Computed values

Task: estimate the DFT (PBEsol) result for Nb_5 on fully CH₃-terminated Si(111) (one CH₃ on each top Si atom) (lowest-energy structure found, unreacted with the surface) (remark: the same calculation in r2SCAN+rVV10 missed its lab check; may include a change of the surface itself; rests on an intact structure that is metastable against reacting with the surface; the program warned about an electronic state; a cluster changed between flat and heaped in this method; the flat form isn't level).
Answer: binding energy per atom relative to free atoms (positive = bound) 4.58 eV

Task: estimate the HSE06 on r2SCAN geometries result for an O atom (bonded to 4 Zn; 2.62 Å from the defect) at interstitial H (charge -1; as H on metal; nearest metals Zn at 1.6 Å, Zn at 1.6 Å, Zn at 2.6 Å, Zn at 2.7 Å and Zn at 2.9 Å) in indium zinc oxide (amorphous, 1 In per 5 Zn) (remark: such values missed their lab check; a learned potential made the glass; the structure isn't a minimum in HSE06; usually not the lowest form at this charge; includes a lasting rearrangement of the glass).
Answer: ¹⁷O QCC (C_Q) 2.66 MHz

Task: estimate the harmonic transition-state theory on optB88-vdW//rev-vdW-DF2 result for the reaction Ru(C6H6)(chd)* → Ru(chd)* + C6H6* on Ru(10-15) precovered with 1.2 chd per nm² (1.69 nm² cell, chd: 1,3-cyclohexadiene) (remark: the same calculation in rev-vdW-DF2 missed its lab check on clean surfaces' barriers; an adsorbate's ring lies on the surface, and has nearly left its metal; DFT didn't follow the whole path; may be too fast, as any rise to the separated fragments isn't counted).
Answer: decadic logarithm of the forward rate coefficient in s⁻¹ at 200 °C 10.8, decadic logarithm of the forward rate coefficient in s⁻¹ at 300 °C 11.1 and decadic logarithm of the forward rate coefficient in s⁻¹ at 400 °C 11.3

Task: estimate the PBEsol + Landauer transport result for Al at the Σ9 (114)[11̄0] symmetric tilt boundary in face-centred cubic Ir (replacing Ir, 3.19 solute atoms per nm²) (remark: the same calculation in r2SCAN missed its lab check on pure metals' clean boundaries; a lower structure may exist; may not be converged).
Answer: excess specific resistance relative to the clean boundary 0.097 fΩ m², specific resistance (resistance × area) 0.639 fΩ m², mean reflection coefficient for electrons 56.9 % and Landauer–Büttiker conductance per unit area 0.8898 ×10¹⁵ S/m²

Task: estimate the rev-vdW-DF2 result for Pt(PF₃)_ads → Pt_ads + PF₃_ads on platinum (111).
Answer: Pt-P separation at the saddle point for the dissociating bond 2.64 Å, TS imaginary mode frequency with a frozen slab (absolute value) 67 cm-1, net QTAIM charge on the adsorbate in the transition state 0.09 e and ΔE_ZPE‡ for the forward reaction -0.02 eV

Task: estimate the r2SCAN meta-GGA result for a Zn atom (bonded to 4 O; 2.50 Å from the defect) at interstitial H (charge +1; as a hydroxyl; nearest metals Ga at 2.4 Å, Zn at 2.5 Å, Ga at 2.6 Å, Zn at 3.1 Å and Zn at 3.1 Å) in amorphous Ga-Zn oxide (Ga:Zn = 1:1) (remark: such values missed their lab check; a learned potential made the glass; includes a lasting rearrangement of the glass).
Answer: ⁶⁷Zn quadrupolar coupling constant C_Q 18.5 MHz and quadrupolar asymmetry parameter η_Q 0.25

Q: What does optB88-vdW//rev-vdW-DF2 give for the decomposition of CH₃CH(CH₃)OH* to CH₃CH(CH₃)O* + H* on the (110) surface of molybdenum precovered with ethylbenzene at 1.7 molecules per square nanometer (1.75 nm² cell, PhEt: ethylbenzene) (remark: the same calculation in rev-vdW-DF2 missed its lab check on clean surfaces' barriers; the search may have missed a lower arrangement of the layer)?
A: The activation barrier relative to the adsorbed reactant is 0.29 eV.

Task: estimate the r2SCAN meta-GGA result for a Zn atom (neighbours O at 1.90, 2.03 and 2.06 Å; H at 1.70 Å; nearest metal Zn at 2.83 Å; 1.7 Å from the defect) at two interstitial H from a split H2 (charge 0; as one H on metal and a hydroxyl; the metals nearest to either H are Zn at 1.7 Å, In at 2.1 Å, In at 2.6 Å, In at 2.8 Å and In at 2.9 Å) in indium zinc oxide (amorphous, 2 In per 1 Zn) (remark: not checked against measurements; a learned potential made the glass; with the core hole its sign may differ).
Answer: Zn 1s BE shift (initial state only) vs. mean Zn BE of the defect-free film 0.50 eV and initial-state ΔBE(Zn 1s) vs. the same atom without the defect 0.09 eV

Task: estimate the transition-state theory on HSE06-D3(BJ)//r2SCAN+rVV10 with a ωB97M-V cluster correction result for the etch step (*C)3Si• + SF4(g) → (*C)3SiF + SF3(g) (the dangling bond taking F from SF4) on (0001)-oriented 4H-SiC in which every outermost silicon atom carries one hydrogen atom (A_cell = 0.98 nm²) (remark: r2SCAN+rVV10 missed its lab check on barriers; on the hexagonally stacked one of this polytype's two terraces; semilocal DFT tends to lower or remove radicals' barriers).
Answer: log₁₀[r(1 Torr, 25 °C)/s⁻¹] for reaction from the gas phase (r per free site) -6.4, log₁₀[r(1 Torr, 250 °C)/s⁻¹] for reaction from the gas phase (r per free site) -2.6, log₁₀[r(1 Torr, 600 °C)/s⁻¹] for reaction from the gas phase (r per free site) -0.3, log₁₀[k(25 °C)/s⁻¹] for reaction from the adsorbed complex 1.1, log₁₀[k(250 °C)/s⁻¹] for reaction from the adsorbed complex 6.3 and log₁₀[k(600 °C)/s⁻¹] for reaction from the adsorbed complex 9.0

Q: What does transition-state theory on HSE06-D3(BJ)//r2SCAN+rVV10 give for the etch step (*O)2SiF2 + HF(g) + H2O(g) → (*O)SiF3 + *OH + H2O(g) (HF breaking the Si-O back bond, with H2O as the proton's relay) on α-quartz SiO2(0001) with 9.7 F per nm² (1.44 nm² cell) (remark: r2SCAN+rVV10 missed its lab check on barriers; a barrierless path may exist; the saddle may be that of another motion)?
A: The log₁₀[k(25 °C)/s⁻¹] for reaction from the adsorbed complex is -3.9, the log₁₀[k(250 °C)/s⁻¹] for reaction from the adsorbed complex is 2.2 and the log₁₀[k(600 °C)/s⁻¹] for reaction from the adsorbed complex is 5.3.

Q: What does HSEsol give for Sc_Y in cubic yttrium(III) oxide (Ia3̄, cubic) (minimum-energy configuration at every charge state) (remark: not checked against measurements)?
A: The relaxation volume at charge -1, Fermi level at the top of the valence band is -4.5 Å³ and the V_rel (q = -1, E_F = CBM) is -8.9 Å³.

Task: estimate the HSE06 hybrid DFT result for Ag_Sn in cassiterite (stannic oxide) (charge 0, spin 1/2, about C2h symmetry, nucleus: Sn with 6 O at 2.02 to 2.07 Å, 3.21 Å from the atom with the most spin, mean of 2 alike) (remark: the isotropic part lacks core polarization).
Answer: smallest-magnitude principal value of the ¹¹⁹Sn hyperfine tensor 161 MHz, A(¹¹⁹Sn) principal value (middle in magnitude) 170 MHz and tin-119 hyperfine tensor eigenvalue with the largest absolute value 172 MHz

Q: What does transition-state theory on RPBE with r2SCAN+rVV10's prefactor give for a single Ti adatom on Cu(100) under 3% of biaxial tension (remark: not checked against measurements; the prefactor is assumed, and may be tenfold off)?
A: The Γ_ex per path for adatom exchange with a surface atom at 25 °C is 1.7e+07 s⁻¹, the Γ_ex per path for adatom exchange with a surface atom at 100 °C is 2e+08 s⁻¹, the Γ_ex per path for adatom exchange with a surface atom at 250 °C is 3.2e+09 s⁻¹ and the Γ_ex per path for adatom exchange with a surface atom at 400 °C is 1.5e+10 s⁻¹.

Task: estimate the HSE06 hybrid DFT result for Nb on Hf's site near the interface of monoclinic HfO2(001) on amorphous SiO2 (1.0 Å into monoclinic HfO₂ from interface 2, site bonded to 7 O) (remark: one site in one model; this method missed its lab check).
Answer: vertical level above the valence band of monoclinic HfO₂, charge 0 to -1 5.91 eV, relaxation energy after the vertical transition from charge 0 to -1 0.79 eV, vertical level above the valence band of monoclinic HfO₂, charge -1 to 0 4.16 eV, relaxation energy after the vertical transition from charge -1 to 0 0.97 eV and offset ΔQ of the potential energy minima in the configuration coordinate diagram, 0/-1 2.1 amu^½ Å

Task: estimate the DD-PBE0 on HSE06 geometries result for Ta_Hf–Sc_Hf in polar orthorhombic hafnium dioxide (Pca2₁, orthorhombic) (charge -1, spin 1/2, about C1 symmetry, nucleus: Hf with 7 O at 2.04 to 2.23 Å, 3.45 Å from the atom with the most spin) (remark: hardly checked against measurements for such a metal; the electron may be partly the host's own; the isotropic part lacks core polarization).
Answer: ¹⁷⁷Hf Fermi contact hyperfine interaction 18.1 MHz and axial part (A∥ − A_iso)/2 of the ¹⁷⁷Hf hyperfine tensor -0.38 MHz

Task: estimate the r2SCAN+rVV10//rev-vdW-DF2 result for the reaction cyclo[CCHCH2CHCHCHCHCH]* → cyclo[CCCH2CHCHCHCHCH]* + H* on Al/Cu-terminated θ-CuAl2(101) (remark: the same calculation in rev-vdW-DF2 missed its lab check).
Answer: activation barrier relative to the adsorbed reactant 1.22 eV

Task: estimate the HSE06 on r2SCAN geometries result for a Ga atom (bonded to 4 O; 3.26 Å from the defect) at interstitial H (charge -1; as H on metal; nearest metals Zn at 1.6 Å, Zn at 1.7 Å, Zn at 2.9 Å, Zn at 3.1 Å and Ga at 3.2 Å) in gallium zinc oxide (amorphous, 1 Ga per 2 Zn) (remark: such values missed their lab check; a learned potential made the glass; usually not the lowest form at this charge).
Answer: nuclear quadrupole coupling constant C_Q of ⁷¹Ga -18.5 MHz

Task: estimate the HSE06 hybrid DFT result for near-interface C_O plus H in an a-HfO₂/a-In₃GaZn₂O₈ stack (2.5 angstroms inside the In₃GaZn₂O₈ (amorphous) from interface 1) (remark: one site in one model; a metastable level; the glass itself may hold the carrier; the passivant doesn't stay bonded at the defect; includes a wider rearrangement of the stack; its depth differs with its charge; this method missed its lab check).
Answer: (+4/+3) charge transition level above the VBM of amorphous In₃GaZn₂O₈ 1.86 eV

Task: estimate the ωB97M-V/C-PCM//B3LYP-D4 result for the aqueous Hf(OH)₃-OHf(OH)₃ + H₃PO₄ reaction (Hf–O cleavage, HfO₂ cluster model) (no extra explicit waters, [etchant] = 1 mol/L, route where the incoming group first coordinates the metal) (remark: this method missed its lab check; includes the metal's uptake of water; the metal may hold too few waters; forms with a further bridge, which can be much lower, were left out).
Answer: ΔG_RC relative to isolated reactants (T = 25 °C) -0.7 kJ/mol, ΔG(INT1) at 25 °C relative to separated reactants (scissile bond intact, incoming non-water ligand coordinated to the metal) -13.8 kJ/mol, Gibbs energy of the 2nd intermediate with respect to the infinitely separated reactants at 25 °C (bond retained, new group other than water coordinated to the metal) -77.4 kJ/mol, Gibbs free energy of the third intermediate (bond intact, new non-water ligand on the metal) relative to the separated reactants at 25 °C -37.5 kJ/mol, ΔG‡ of TS4 measured from the separated reactants (Hf–O bond-forming step, 25 °C) -19.3 kJ/mol and free energy of intermediate INT4 relative to the separated reactants, unbroken bond and a new non-water ligand bound to the metal, 25 °C -78.3 kJ/mol

Q: What does r2SCAN+rVV10 give for the reaction Zn-O + H2O → Zn-OH + H-O of one molecule with one Zn-O bond in ZnSnO₃ in the amorphous state (at one representative 1.99 Å Zn–O bond, attacked Zn coordinated by 4 O, leaving O by 4 Zn at 90°, 109° and 113° to that bond) (remark: a learned potential made the glass; other bonds change too; rough, as the saddle's unstable mode wasn't resolved; the energy may include a settling of the glass)?
A: The ΔE_ZPE at the TS (vs. free gas + empty glass) is 0.04 eV.

Q: What does HSE06 hybrid DFT give for Ir on Ge's site in rutile GeO2 (P42/mnm) (in its lowest form at each charge) (remark: not checked against measurements)?
A: The relaxation volume at charge -1, Fermi level at the top of the valence band is 6.6 Å³, the V_rel (q = -1, E_F = CBM) is -1.9 Å³, the ∂E^f/∂ε_biax, (001) plane, tensile ε > 0, q = -1, E_F = VBM is -80 meV/% and the formation energy change per unit tensile strain under [100] uniaxial stress, q = -1, E_F at the valence band maximum is -22 meV/%.

Task: estimate the r2SCAN meta-GGA result for an O atom (bonded to 1 In, 1 Ga and 1 Zn; 2.59 Å from the defect) at an O vacancy (charge +2; the missing O was bonded to 2 In, 1 Ga and 1 Zn; nearest metals Zn at 2.3 Å, Ga at 2.3 Å, In at 2.4 Å, In at 2.4 Å and Zn at 3.7 Å) in melt-quenched amorphous InGaZnO₄ (quench rate 3 K/ps) (remark: not checked against measurements; a learned potential made the glass; without the cell's charged background, about 0.2 eV higher per unit of positive charge; with the core hole its sign may differ).
Answer: O 1s BE shift (initial state only) vs. mean O BE of the defect-free film 0.30 eV and initial-state ΔBE(O 1s) vs. the same atom without the defect 0.39 eV

Q: What does PBEsol on HSE06 geometries give for K_Al in aluminium nitride (charge -1, spin 1/2, about Cs symmetry, nucleus: Al with 4 N at 1.86 to 1.89 Å, 1.88 Å from the atom with the most spin, mean of 2 alike)?
A: The ²⁷Al quadrupolar coupling constant is -4.39 MHz and the Voronoi atomic spin population ρ is -0.002 electrons.

Task: estimate the r2SCAN meta-GGA result for O diffusion along the Σ5 (210)[001] symmetric tilt grain boundary in bcc Nb (remark: this method missed its lab check).
Answer: migration activation energy E_m of the O interstitial along [001] 1.09 eV and migration activation energy E_m of the O interstitial along [12̄0] 1.54 eV